With ωB97X-D3(BJ), we obtain for gaseous MoCl5(OSiMe3)⁺ (doublet, cation of: pentachloro(trimethylsiloxo)molybdenum) (remark: the ion is at best metastable) a ZPVE of 3.360 eV. Calculations on an O atom (bonded to 2 Ga and 2 Zn; to 2 Ga and 1 Zn without the defect; 3.83 Å from the defect) at an O vacancy with one H 2.2 Å away (charge -1; as H on metal; the missing O was bonded to 2 Ga and 1 Zn; the metals nearest to the vacant site are Ga at 1.6 Å, Zn at 1.7 Å, Ga at 2.7 Å, Zn at 3.1 Å and Zn at 3.2 Å) in amorphous indium gallium zinc oxide with an atomic ratio of In:Ga:Zn = 1:1:2 with DFT (r2SCAN) (remark: not checked against measurements; a learned potential made the glass; metals trap two of the electrons, and in HSE06 such forms are almost never as stable as charge +1; includes a lasting rearrangement of the glass; without the cell's charged background, about 0.2 eV higher per unit of positive charge; with the core hole its sign may differ) yield an initial-state O 1s core-level shift (CLS) from the mean O binding energy in the defect-free film of 0.09 eV and an O 1s BE shift (initial state only, same atom, defective minus pristine) of 0.26 eV. With RPBE-D3//r²SCAN+rVV10, we obtain for RuCp2 adsorbed on hydroxylated tetragonal SrTiO3(001), SrO-ended, with 3.3 OH that bridge two Sr and 3.3 lattice OH per nm² (molecular adsorption, coverage 0.83 nm⁻²) (remark: not checked against measurements; the real surface's reconstruction is left out; the surface is metastable, as it has a lower form) an E_slab+ads − E_slab − E_ads,free of -0.95 eV. Calculations on a Si atom (in C3H9Si; bonded to 3 C, and to O of the surface) of reacted SiMe3Cl (split into C3H9Si (on O) and Cl (on Zr)) on fluorinated (001)-oriented m-ZrO2 slab with 7.5 bridge-bonded F atoms per nm² (adsorbed at an areal density of 0.93/nm²) with HSE06 ΔSCF on r²SCAN+rVV10 geometries (remark: its lab check passed, but had no case like this; other products may be lower) yield a BE(Si 2p3/2) relative to E_vac of the surface prior to adsorption (single-line experimental calibration) of 106.29 eV. With HSE06 on r²SCAN+rVV10 geometries, we obtain for an unsupported (001) nanosheet comprising 3 cationic layers of orthorhombic Pca21-HfO2 (P ∥ c, OH⁻(ads) on the P+ face and H⁺(ads) on the P− face, 1 of each per 26 Å² cell) (remark: not checked against measurements; the bare film is only metastable) a H2O adsorption energy per pair of charges placed on the faces, relative to the clean slab (negative if exothermic) of -3.299 eV. With DFT (r2SCAN), we obtain for the recoil ejection of H from the surface of (110)-oriented tungsten with 1.2 × 10¹⁴ hydrogen atoms/cm² added to its bare surface (H recoil perpendicular to and away from the surface, outermost site, 3 H–W surface bonds, cell area 0.85 nm², 0 K) a ⟨d(H-W)⟩ to the surface before the kick of 2.01 angstrom, a net atomic charge from Bader analysis of the H atom about to be kicked of -0.44 e and an average Bader charge on the bonded W neighbours prior to recoil of 0.07 e. With transition-state theory on rev-vdW-DF2//r²SCAN+rVV10, we obtain for the reaction O-AlMe2* + AcOH → O-AlMe(OAc)* + CH4 (co-reactant's ligand exchange; following O-H* + AlMe3 → O-AlMe2* + CH4; the grafted Al is bonded to one O and one OH of the surface) on hydroxylated α-cristobalite SiO2(101) (single silanols, 4.9 OH/nm²) (simulation cell of area 1.63 nm²) (remark: r2SCAN+rVV10 missed its lab check on barriers) a log10 of the rate constant (s⁻¹) for reaction from the adsorbed state at 100 °C of 10.2, a log10 of the rate constant (s⁻¹) for reaction from the adsorbed state at 200 °C of 10.9, a log10 of the rate constant (s⁻¹) for reaction from the adsorbed state at 300 °C of 11.3 and a log10 of the rate constant (s⁻¹) for reaction from the adsorbed state at 400 °C of 11.7. Calculations on the gas-phase silylation reaction Ru(CH2CHCH2)2(cod) + Si2H6 ⟶ Ru(CH2CHCH2)(SiH3)(cod) + SiH3CH2CHCH2 (cod: 1,5-cyclooctadiene) with PBE0-D3(BJ)//ωB97X-D3(BJ) (remark: not checked against measurements; part of the path wasn't followed, so the barrier may be higher; a far lower saddle may exist) yield an activation enthalpy at 298 K relative to the separated reactants on the singlet surface of 112.8 kJ mol⁻¹. Calculations on Fe3 adsorbed on single-layer 1T-PtSe2 (lowest-energy geometry found, no chemical reaction with the support) with rev-vdW-DF2 (remark: the same calculation in r2SCAN+rVV10 missed its lab check; rests on an intact structure that is metastable against reacting with the surface) yield an energy released per atom when isolated adatoms aggregate into the cluster (positive if exothermic) of 0.53 eV, an energy per atom above the bulk-metal reference of 2.16 eV and a binding energy per atom relative to free atoms (positive = bound) of 2.87 eV. With hybrid DFT (HSE06), we obtain for Mo substituting for Al (Mo_Al) in sapphire (Al2O3) (charge -1, spin 1, about C3 symmetry, nucleus: Al with 6 O at 1.85 to 2.00 Å, 3.57 Å from the atom with the most spin, mean of 3 alike) a ²⁷Al C_Q of -5.75 MHz, an asymmetry parameter η of 0.34, a Voronoi spin population of the atom of 0.003 electrons, a net s-electron spin within the atom's projector augmented-wave sphere of 0.001 electrons, a PAW-sphere p spin population of the atom of 0.001 electrons and a d contribution to the site's PAW-sphere spin magnetisation of 0.001 electrons. Calculations on the etch step (*Ge)(*GeH)2GeF + HF(g) + NH3(g) → (*GeH)2GeF2 + *GeH + NH3(g) (HF breaking the Ge-Ge back bond, with NH3 as the proton's relay) on H/Ge(110) at a coverage of one H on every top-layer Ge atom (in-plane cell area of 1.36 nm²) with HSE06-D3(BJ)//r²SCAN+rVV10 (remark: its k-points omit Γ, so the gap may be too wide) yield a computed thin-slab energy gap before the reaction step, taking surface states into account of 2.48 eV, an E_HOMO − E_vac of the slab before reaction of -5.36 eV, an E_LUMO (slab, before reaction, vs. vacuum) of -2.88 eV, a computed band gap E_g of the thin slab after reaction (surface states included, any gas-phase product removed) of 2.49 eV, a top of the slab's occupied states relative to vacuum at the end of the step, with any evolved gas removed of -5.75 eV and a bottom of the slab's unoccupied states relative to vacuum at the end of the step, with any evolved gas removed of -3.26 eV. Calculations on the reaction Ir(hfac)(CO)2(g) + O2(g) → Ir(s) + CF3CHO(g) + 3/2 CF2O(g) + 7/2 CO(g) (hfac: hexafluoroacetylacetonate) with ωB97M(2) with measured sublimation enthalpies (remark: the same calculation in ωB97M-V missed its lab check) yield a reaction enthalpy at 298 K of -1.27 eV. With ωB97X-D3(BJ), we obtain for the product complex of the gas-phase protolysis W((CH3)3CN)2(N(CH3)2)2 + N2H4 → W((CH3)3CN)2(N(CH3)2)(NH2NH) + HN(CH3)2 (singlet state) a H-N internuclear distance for the bond formed in going from reactants to products of 1.03 angstrom and a H-N Mayer bond order (bond formed by the reaction) of 0.90. With DFT (r2SCAN), we obtain for an O atom (bonded to 3 In and 1 Ga; 3.58 Å from the defect) at interstitial H (charge +1; as a hydroxyl; nearest metals Ga at 2.2 Å, Ga at 2.5 Å, In at 2.7 Å, In at 2.8 Å and Ga at 2.8 Å) in amorphous In-Ga-O with In:Ga = 2:1 (remark: such values missed their lab check; a learned potential made the glass) a ¹⁷O quadrupole coupling constant (C_Q) of -3.67 MHz and an electric field gradient asymmetry parameter of 0.50. Calculations on Al on Zr's site next to W on Hf's site in HfZrO4 (space group Pc) (polar orthorhombic phase, Hf and Zr in alternate (001) planes, charge -2, spin 3/2, about C1 symmetry, nucleus: Hf with 7 O at 2.05 to 2.23 Å, 3.44 Å from the atom with the most spin) with hybrid DFT (HSE06) (remark: hardly checked against measurements for such a metal; the isotropic part lacks core polarization) yield a Hf-177 isotropic HFCC of 5.45 MHz and a dipolar ¹⁷⁷Hf hyperfine coupling constant T (A∥ = a_iso + 2T) of 0.23 MHz. With r²SCAN with semicore states, we obtain for a Zn atom (bonded to 4 O at 1.92 to 1.99 Å) in amorphous indium gallium zinc oxide with an atomic ratio of In:Ga:Zn = 5:1:6 (defect-free, melt-quenched sample 5) (remark: such values missed their lab check; a learned potential made the glass) a QCC C_Q for Zn-67 of 21.4 MHz. With rev-vdW-DF2, we obtain for loss of N(CH3)2 from adsorbed Al(N(CH3)2)Cl, giving AlCl* + N(CH3)2* on Al-terminated D023-ZrAl3(110) (remark: this method puts whole depositions too far uphill) a ΔE of reaction with adsorbates at infinite separation of 0.17 eV. Calculations on the reaction Si-N + H2 → Si-H + H-N of one molecule with one Si-N bond in a-SiCN:H (21 at.% H, Si46N32C26H28) (one reaction site chosen for its low-lying saddle point, scissile bond 1.87 Å, target Si with a first shell of 3 N and 1 C, leaving N shared by 3 Si at 108° and 133° to the scissile bond) with r²SCAN+rVV10 (remark: this method missed its lab check on reaction energies; the glass is a bond-switching model; this glass's gap and easiest reactions may be those of defects) yield an energy change on reaction, starting from the free gas and the gas-free glass (negative when favoured) of -0.71 eV. With BEEF-vdW on rev-vdW-DF2 geometries, we obtain for an ordered monolayer of the alkene C12H7F17 (C-H* + R-CH=CH2 → C-CH2CH2R*, R = 1H,1H,2H,2H-perfluorodecyl) on diamond(111), with one H on each top C atom (3.04 molecules per nm², 1 per cell) (remark: this kind of calculation missed its lab check; such changes were mostly too negative) a Φ_coated − Φ_uncoated (step in E_vac at zero band bending) of 0.54 eV. Calculations on the etch step (*N)2(*NH)SiCl + HF(g) → (*N)2(*NH)SiF + HCl(g) (HF replacing Cl) on NH2/NH-terminated β-Si3N4(0001) (6.0 NH2/nm², 6.0 NH/nm²) (in-plane cell area of 1.50 nm²) with RPBE//r²SCAN+rVV10 (remark: r2SCAN+rVV10 missed its lab check on barriers) yield a forward barrier from the adsorbed state of 1.53 eV. With optB88-vdW//rev-vdW-DF2, we obtain for Ru(Me-amd)2(CO)2 adsorbed on Ru(0001) precovered with 10.1 H per nm² (1.59 nm² cell, Me-amd: N,N'-dimethylacetamidinate) (remark: the same calculation in rev-vdW-DF2 missed its lab check on clean surfaces; the search may have missed a lower arrangement of the layer) a chemisorption or physisorption energy (negative if bound) of -3.57 eV and a shift in adsorption energy vs. the clean surface (positive if weaker) of 1.05 eV. Calculations on the decomposition of Al(CH3)2Cl* to Al(CH3)2* + Cl* over Al/Co-terminated CoAl(110) in the presence of coadsorbed CO (6.6 nm⁻²) (A = 0.91 nm²) with harmonic transition-state theory on optB88-vdW//rev-vdW-DF2 (remark: the same calculation in rev-vdW-DF2 missed its lab check on clean surfaces' barriers; any barrier to entering the layer is left out; may be too fast, as any rise to the separated fragments isn't counted) yield a common logarithm of the reaction probability per surface collision from the gas phase at 300 °C, layer blocking not included of -1.9. With RPBE//r²SCAN+rVV10, we obtain for the reaction Y* + 3 F* + CO(g) → Y vacancy + YF3(CO)(g) at a top Y atom (originally bonded to 8 F) on (010) YF3 (cell area 1.66 nm²) (remark: not checked against measurements) an overall reaction energy, normalized per atom removed of 3.11 eV. Calculations on vacancy-compensated Pr-doped ZrO2 in the antipolar Pbca structure, 12.5% Pr on cation sites, 3.12% V_O on O sites (no applied stress, one SQS realization with cell contents Zr28Pr4O62) with DFT (r2SCAN) (remark: not checked against measurements; the polar phase is strongly distorted) yield an energy difference from the polar Pca2_1 phase, E − E(Pca2_1) of 5.4 meV per formula unit. Calculations on a Ga atom (bonded to 4 O; 3.73 Å from the defect) at interstitial H (charge +1; as a hydroxyl; nearest metals Zn at 2.4 Å, Zn at 2.5 Å, Zn at 2.5 Å, Zn at 2.6 Å and Zn at 2.8 Å) in amorphous Ga-Zn oxide (Ga:Zn = 1:5) with LAK on r²SCAN geometries (remark: such values missed their lab check; a learned potential made the glass; includes a lasting rearrangement of the glass) yield a C_Q(⁷¹Ga) of -14.0 MHz. With HSE06 on r²SCAN geometries, we obtain for a Zn atom (bonded to 4 O; 2.74 Å from the defect) at an O vacancy holding two H (charge +2; as one H on metal and a hydroxyl; the missing O was bonded to 2 In and 1 Zn; nearest metals Zn at 1.9 Å, In at 2.3 Å, In at 2.5 Å, Zn at 2.7 Å and In at 3.4 Å) in amorphous In-Zn-O with In:Zn = 5:1 (remark: such values missed their lab check; a learned potential made the glass) a QCC C_Q for Zn-67 of 17.4 MHz. Calculations on a single Ni adatom on Cu(110) with RPBE (remark: the same calculation in r2SCAN+rVV10 missed its lab check on barriers) yield an E_a for hopping along the fast-diffusion direction of 0.315 eV, an E_a for hopping along the second-fastest diffusion direction of 1.440 eV and a barrier for replacement of a surface-layer atom by the adatom (exchange process) of 0.293 eV. With DFT (r2SCAN), we obtain for In1 P1 (space group P63mc) (hexagonal wurtzite, shear plane (0001), shear direction [1-100], cell otherwise free to deform) a relative volume change at 1.4% shear strain of 0.0 %, a relative volume change at 3.5% shear strain of 0.0 %, a relative volume change at 7% shear strain of -0.1 %, a relative volume change at 10.5% shear strain of -0.3 %, a relative volume change at 14% shear strain of -0.6 % and a relative volume change at 17.5% shear strain of -1.0 %. Calculations on the breaking of the In-P bond in a cluster model of InP, In(OH)2(H2O)-PH2, on reaction with HF in the aqueous phase (3 additional explicit water molecules, 1 M etchant, pathway in which the metal first binds the incoming group) with LC-ωPBE-D3(BJ)/SMD//B3LYP-D4 (remark: this method missed its lab check; includes the metal's uptake of water; the metal may hold too few waters) yield a ΔG of the product complex vs. separated reactants (25 °C) of -3.3 kJ mol⁻¹. Calculations on a Br atom (bonded to Hf, and to Co of the surface; one of 2 alike) of intact adsorbed HfBr4 on Co(0001) (clean surface) (adsorbed at an areal density of 1.19/nm²) with r²SCAN ΔSCF on r²SCAN+rVV10 geometries (remark: its lab check passed, but had no case like this) yield a BE(Br 3d5/2) relative to the Fermi edge with single-line experimental calibration of 68.98 eV. With DFT (r2SCAN), we obtain for vacancy-assisted Ca migration in C2 Si1 Ti3 (space group P63/mmc) (substitutional on the Si site, paired with V_Si) (remark: not checked against measurements) a vacancy–solute binding energy, positive for attraction of -0.10 eV. With transition-state theory with Eckart tunneling on PW6B95-D3(BJ)//ωB97X-D3(BJ), we obtain for the gas-phase protolysis BH(CH3)2 + H2 → BH2CH3 + CH4 (remark: the same calculation in ωB97M-V missed its lab check on rates) a base-10 logarithm of the limiting high-pressure rate constant k_∞ in cm³ molecule⁻¹ s⁻¹ at 100 °C of -25.7, a base-10 logarithm of the limiting high-pressure rate constant k_∞ in cm³ molecule⁻¹ s⁻¹ at 200 °C of -23.0, a base-10 logarithm of the limiting high-pressure rate constant k_∞ in cm³ molecule⁻¹ s⁻¹ at 300 °C of -21.2 and a base-10 logarithm of the limiting high-pressure rate constant k_∞ in cm³ molecule⁻¹ s⁻¹ at 400 °C of -19.9.